Calculated properties

Task: estimate the PBEsol result for a single Mo adatom on Cu(100) with 0.25 ML Ir substituted into the top layer (remark: the same calculation in r2SCAN+rVV10 missed its lab check on metal adatoms; the adatom is metastable, as it's lower once it enters or rearranges the surface; functionals disagree on its spin; the added element's arrangement is assumed).
Answer: E_ads (vs. isolated atom, negative = bound) -4.592 eV

Q: What does HSE06 give for interstitial Au in 4H-SiC in P63mc (in its lowest form at each charge) (remark: not checked against measurements)?
A: The E(1-/1+) - E_VBM is 2.25 eV, the d(ET − EV)/dp, +1/-1 level is 11 meV/GPa and the pressure derivative of the (+1/-1) level depth below the conduction-band minimum is -8 meV/GPa.

Q: What does r2SCAN-D4//ωB97X-D3(BJ) give for the gas-phase dissociative electron attachment e⁻ + (SiMeCl2)2 → CH3SiCl2SiCl2⁻ + CH3 (parent molecule: 1,1,2,2-tetrachloro-1,2-dimethyldisilane) (remark: not checked against measurements)?
A: The thermodynamic energy threshold E_thr at 0 K is 0.86 eV.

Task: estimate the PBEsol result for interstitial H (H_i) in zinc-blende GeSi (ordered model, charge -1) (remark: from a small supercell, whose images affect the defect strongly).
Answer: distance between H and its nearest Si neighbour 1.66 Å, H–Si stretching force constant for the nearest Si atom 3.9 eV/Å², 2nd to 4th shortest H–Si interatomic distance 2.51 Å, radial force constant kr between H and each of the 2nd to 4th closest neighbouring Si atoms -0.6 eV/Å², distance between H and its 3 nearest Ge neighbours 2.72 Å and longitudinal force constant ΦL(H–Ge) for the 3 Ge atoms nearest to H 0.9 eV/Å²

Task: estimate the scalar-relativistic r2SCAN result for a free pair of neutral nitrogen and lead atoms (lowest electronic state found).
Answer: energy gap between the two lowest electronic configurations found at 0.9 Å 0.20 eV, energy gap between the two lowest electronic configurations found at 1 Å 0.45 eV, energy gap between the two lowest electronic configurations found at 1.8 Å 0.48 eV and energy gap between the two lowest electronic configurations found at 2 Å 0.08 eV

Task: estimate the r2SCAN result for an O atom (bonded to 2 In and 1 Ga; 3.17 Å from the defect) at an O vacancy holding one H (charge -1; as H on metal; the missing O was bonded to 2 In and 1 Zn; nearest metals In at 1.8 Å, In at 1.8 Å, Zn at 2.0 Å, Ga at 3.0 Å and Ga at 3.4 Å) in InGaZnO4 (amorphous, quench rate = 3 K/ps) (remark: not checked against measurements; a learned potential made the glass; metals trap two of the electrons, and in HSE06 such forms are almost never as stable as charge +1; without the cell's charged background, about 0.2 eV higher per unit of positive charge; with the core hole its sign may differ).
Answer: ΔEB(O 1s, initial state) with respect to the pristine-film O average -0.30 eV and O 1s BE shift (initial state only, same atom, defective minus pristine) -0.10 eV

Q: What does rev-vdW-DF2 give for CH2NH/TaSi2(10-12) (Si-terminated) (remark: this method missed its lab check; the surface itself rearranges)?
A: The surface binding energy of the adsorbate, Eb (negative if bound) is -2.04 eV and the formation energy relative to CH4(g), NH3(g) and H2(g) is 0.36 eV.

Q: What does r2SCAN-D4/SMD//B3LYP-D4 give for the aqueous cleavage of the Si-Ge bond of SiH(GeH3)F-GeH3 (a cluster model of SiGe) by F⁻ (3 further explicit waters, etchant at 1 mol/L, associative path) (remark: this method missed its lab check; the change with temperature is unreliable; ωB97M-V's barriers for Ge and SiGe are far above those from measured etch rates)?
A: The log10(k_Eyring/s⁻¹) per bond at 80 °C with 1 mol/L etchant is 5.0.

Task: estimate the rev-vdW-DF2 result for MeNH2 adsorbed on bare NiSi(010), in the setting Pnma, whose b is the shortest axis (coverage 0.89 per nm², intact) (remark: the thin slab distorts; the surface is metastable, as it has a lower form).
Answer: min. d(N–Si), adsorbate N to surface Si 1.96 Å

Task: estimate the optB88-vdW//rev-vdW-DF2 result for the reaction Ru(CH2CHCHCH2)(PhEt)(g) + 16 O2(g) → Ru(s) + 12 CO2(g) + 8 H2O(g) (PhEt: ethylbenzene) (remark: this method missed its lab check, putting depositions too far uphill).
Answer: electronic energy of reaction -66.88 eV, thermodynamic driving force as ΔG of reaction at 200 °C, each gas at 1 bar -68.22 eV, thermodynamic driving force as ΔG of reaction at 300 °C, each gas at 1 bar -68.59 eV and thermodynamic driving force as ΔG of reaction at 400 °C, each gas at 1 bar -68.96 eV

Task: estimate the HSE06 on r2SCAN geometries result for an In atom (bonded to 6 O at 2.14 to 2.40 Å) in amorphous In-Ga-Zn-O (In:Ga:Zn = 2:1:1) (defect-free, quenched sample 1) (remark: such values missed their lab check, which had only other elements; a learned potential made the glass).
Answer: C_Q (e²qQ/h) of ¹¹⁵In -209 MHz

Task: estimate the r2SCAN result for an O atom (bonded to 4 In; 3.45 Å from the defect) at an O vacancy holding two H (charge +2; as one H on metal and a hydroxyl; the missing O was bonded to 3 In; nearest metals In at 2.1 Å, In at 2.1 Å, In at 2.3 Å, In at 3.4 Å and In at 3.6 Å) in amorphous In-Zn oxide (In:Zn = 5:1) (remark: not checked against measurements; a learned potential made the glass; includes a lasting rearrangement of the glass; without the cell's charged background, about 0.2 eV higher per unit of positive charge; with the core hole its sign may differ).
Answer: ΔEB(O 1s, initial state) with respect to the pristine-film O average 0.43 eV and O 1s BE shift (initial state only, same atom, defective minus pristine) 0.15 eV

Q: What does r2SCAN give for Sn on Si's site in β-Si3N4 in P63/m?
A: The dNN(Sn–N) at q = -2 is 2.12 Å and the Sn displacement from the ideal lattice site, charge state -2 is 1.78 Å.

Q: What does RPBE give for TaN in P-6m2 (WC-type structure, in uniaxial strain normal to (11-20), lateral lattice held)?
A: The true stress at 18% tensile strain is 59.0 GPa, the true stress at 21% tensile strain is 61.7 GPa, the true stress at 24% tensile strain is 62.9 GPa, the true stress at 27% tensile strain is 62.9 GPa, the true stress at 30% tensile strain is 62.0 GPa and the true stress at 33% tensile strain is 60.2 GPa.

Q: What does r2SCAN give for Cu-site Mg (Mg_Cu) in Cu2O in Pn-3m, cubic (charge +1) (remark: such values missed their lab check, which had only other elements)?
A: The average change in copper 2p binding energy from its perfect-crystal value for 2 atoms 2.9 Å from the defect center (initial-state approximation) is 0.48 eV, the copper 2p initial-state chemical shift in binding energy, referenced to the perfect lattice and averaged over the 2 atoms in the lower-valued of 2 distinct sets lying 3.0 Å from the centre of the defect is 0.39 eV, the Cu 2p BE(defective) − BE(pristine), initial state only, 2-atom mean for the higher-valued of 2 kinds of site at 3.0 Å from the defect centre is 0.56 eV, the average change in copper 2p binding energy from its perfect-crystal value for 2 atoms 3.2 Å from the defect center (initial-state approximation) is 0.32 eV, the initial-state Cu 2p core-level binding-energy shift relative to the perfect crystal (single atom 3.4 Å from the defect center, lower value of the 2 inequivalent sites at that distance) is -0.04 eV and the Cu 2p BE(defective) − BE(pristine), initial state only, single atom, higher-valued of 2 kinds of site at 3.4 Å from the defect centre is 0.36 eV.

Q: What does PBEsol ΔSCF on r2SCAN+rVV10 geometries give for a Cl atom (in Cl2HMoO; bonded to Mo; one of 2 alike) of reacted MoO2Cl2 (split into Cl2HMoO (with H from the slab, on Si) and O (on Si)) on (2×1)-reconstructed Si(100) surface with each dimer atom capped by one H (coverage 0.85 per nm²) (remark: not checked against measurements; other products may be lower; less sure, as electrons probably drifted into a level that the hole pulls down)?
A: The Cl 2p3/2 XPS chemical shift referenced to the Cl atom bonded to Mo in the free MoO2Cl2 molecule is -2.85 eV.

Task: estimate the r2SCAN result for an O atom (bonded to 1 In and 3 Zn; 3.81 Å from the defect) at an O vacancy (charge 0; the missing O was bonded to 1 In, 1 Ga and 2 Zn; nearest metals Ga at 1.7 Å, Zn at 1.8 Å, Zn at 1.9 Å, In at 2.6 Å and Ga at 3.3 Å) in amorphous In-Ga-Zn-O (In:Ga:Zn = 3:1:2) (remark: not checked against measurements; a learned potential made the glass; with the core hole its sign may differ).
Answer: ΔEB(O 1s, initial state) with respect to the pristine-film O average 0.01 eV and O 1s BE shift (initial state only, same atom, defective minus pristine) -0.01 eV

Q: What does r2SCAN give for a C–H defect pair (C_O–H_i) in monoclinic HfO2 in P2_1/c, monoclinic (on the O site with 3 Hf neighbours at a mean 2.08 Å, net spin 0 μB at charge +1 and 1 μB at charge 0) (remark: it has rearranged away from the named sites; one charge is never the lowest (negative U))?
A: The ΔQ (+1/0) is 5.79 amu^½ Å and the maximum atomic displacement between charge states +1 and 0 is 0.78 Å.

Task: estimate the PBEsol result for the asymmetric Σ3 [1-10] tilt boundary in NaCl-type MgO with (11-1) of one grain facing (-1-15) of the other (remark: from thin grains and few k-points, so it can be tenths of an eV off; the two grains' band edges are offset, which narrows the gap).
Answer: highest occupied level vs. bulk VBM 0.19 eV and lowest empty level referenced to the bulk CBM -1.18 eV

Task: estimate the HSE06 result for Zn on In's site next to interstitial H in bixbyite In2O3 in Ia-3 (charge +1, spin 1/2, on the In site with 6 O at a mean 2.19 Å, about C1 symmetry, nucleus: O with 3 In at 2.16 to 2.27 Å, with the most spin).
Answer: local p-channel spin population (PAW-sphere projection) 0.660 electrons

Task: estimate the PBEsol result for a coherent rutile TiO2/ZrO2 multilayer with periodic (100) stacking (5 and 1 cation planes in turn, stress-free, space group P2, the ideal rutile cell's axes) (remark: not checked against measurements; the rutile cell can't hold a distortion that may lower it).
Answer: unit-cell edge length a 4.639 Å, lattice constant b 4.629 Å, c-axis length 3.010 Å, formula-unit volume 32.31 Å³ and maximum deviation from 90° of the angles between lattice vectors 0.2 deg

Task: estimate the r2SCAN+rVV10 result for layered hexagonal (held flat) AlN with B on 25% of the cation sites (stress-free, one quasi-random Al36B12N48 cell).
Answer: average Bader charge of Al 2.51 e, average Bader charge of B 2.26 e and average Bader charge of N -2.45 e

Task: estimate the scalar-relativistic r2SCAN result for an isolated pair of neutral N and Na atoms (lowest electronic state found, the interaction energy over the bare nuclei's repulsion) (remark: not checked against measurements).
Answer: screening function φ(0.7 Å) 0.0459, screening function φ(0.8 Å) 0.0325, screening function φ(0.9 Å) 0.0239, screening function φ(1 Å) 0.0180, screening function φ(1.1 Å) 0.0138 and screening function φ(1.2 Å) 0.0106

Task: estimate the r2SCAN+SOC + Boltzmann transport with a constant mean free path result for Heusler Ni2TaGa (r2SCAN structure) (remark: the same calculation in r2SCAN missed its lab check; the lattice has imaginary phonons at 295 K in one or more functionals).
Answer: apparent carrier density 1/(e·abs(⟨RH⟩)) at 295 K 2.18 ×10²² cm⁻³ and μ_Hall/ℓ (T = 295 K, MFP ℓ in nm) 2.34 cm²/Vs

Q: What does LAK with a full core hole on r2SCAN geometries give for an O atom (neighbours Ga at 1.83 Å (which has 4 O), Zn at 2.00 Å (4 O), Ga at 2.07 Å (5 O), Zn at 2.07 Å (5 O)) in amorphous In-Ga-Zn-O (In:Ga:Zn = 1:1:4) (defect-free, quenched sample 2, rearranged to a lower form, 1 eV broadening, energy scale calibrated to ZnO's measured peak) (remark: not checked against measurements; a learned potential made the glass)?
A: The O K-edge absorption cross section at the 1st of 3 peaks is 1.17 Mb, the O K-edge XANES peak height (absolute cross section, 2nd of 3 peaks) is 0.72 Mb and the photoabsorption cross-section σ at the 3rd of 3 O K-edge peaks is 0.39 Mb.

Q: What does scalar-relativistic r2SCAN give for a free pair of neutral hydrogen and arsenic atoms (lowest electronic state found, head-on collision, by centre-of-mass energy) (remark: not checked against measurements)?
A: The distance of closest approach at 1 eV is 1.068 Å, the distance of closest approach at 3 eV is 1.002 Å, the distance of closest approach at 10 eV is 0.862 Å, the distance of closest approach at 30 eV is 0.679 Å, the distance of closest approach at 100 eV is 0.4541 Å and the distance of closest approach at 300 eV is 0.2918 Å.

Q: What does r2SCAN ΔSCF on r2SCAN+rVV10 geometries give for a surface Rh atom (bonded to 9 Rh, and to Al of the adsorbate; level with the adsorbate-free surface's top heavy atom; one of 2 alike) beside the adsorbed product of the step AlCl3 → AlCl2* + Cl* on Rh(111) (clean surface) (coverage 1.01 per nm²) (remark: its lab check passed, but had no case like this; the product may have lower forms)?
A: The BE(Rh 3d5/2) relative to the Fermi edge with single-line experimental calibration is 306.86 eV, the Rh 3d5/2 relative binding energy (substrate line set to zero) is -0.36 eV, the initial-state contribution to the Rh 3d5/2 core-level shift relative to the substrate peak is -0.53 eV and the Rh 3d5/2 final-state shift vs. the substrate line is 0.17 eV.

Q: What does PBEsol give for the band of the O-H stretch of OH bonded to Si (one mode per cell) at the reacting site after the step O-H* + O-Hf(NEtMe)3* → (O)2Hf(NEtMe)2* + HNEtMe (earlier: Hf(NEtMe)4 binds at O-H and loses NEtMe as HNEtMe) on amorphous SiO2 surface model (OH coverage = 4.1 nm⁻²) (1.5 nm² cell) (remark: such values missed their lab check in r2SCAN+rVV10; one small patch, and a learned potential made the glass; the product may have lower forms)?
A: The harm. freq. is 3629 1/cm.

Task: estimate the r2SCAN-D4/SMD//B3LYP-D4 result for the reaction of Sc(OH)F(H2O)–OSc(OH)2(H2O) (model compound for Sc2O3) with HF and the H3O⁺ ion that cleaves the Sc–O linkage in water (3 further explicit waters, etchant at 1 mol/L, its parts already together, a path on which the metal first binds the new group) (remark: this method missed its lab check; the metal has fewer neighbors than in many solids, so may react far more easily than its film; the metal may hold too few waters; ωB97M-V's barriers on metals are below measured ones; forms with a further bridge, which can be much lower, were left out).
Answer: maximum Gibbs energy rise from the reactants or any minimum to a later transition state at 25 °C 45.3 kJ mol⁻¹ and per-bond log10 TST rate (rate in s⁻¹) for 1 M preassociated etchant at T = 25 °C 4.9

Q: What does r2SCAN ΔSCF on r2SCAN+rVV10 geometries give for an F atom (in C4F4; bonded to C; F-C 1.35 Å; one of 2 alike) of reacted hexafluorobutadiene (split into C4F4 (on O and Zr) and 2 × F (on Zr)) on bare, unpassivated (-111) surface of the monoclinic polymorph of ZrO2 (coverage 0.75 per nm²) (remark: its lab check passed, but had no case like this; other products may be lower)?
A: The F 1s core ionization energy (relative to the vacuum level of the surface with no adsorbate, calibrated using one experimental peak) is 692.08 eV.

Q: What does optB88-vdW//rev-vdW-DF2 give for the reaction Ta(N(CH3)2)* → Ta* + N(CH3)2* on Al-terminated Al3Ta(110) (remark: this method puts whole depositions too far uphill)?
A: The reaction energy with each species adsorbed separately is 0.34 eV.

Task: estimate the r2SCAN+rVV10 result for the reaction SnCl* + F* + SiCl4(g) → SnCl2* + SiFCl3(g) at a top Sn atom (originally bonded to 6 F) on SnF4(001) surface (1.65 nm² cell) (remark: not checked against measurements; a state may be metastable).
Answer: reaction energy of ligand uptake -0.05 eV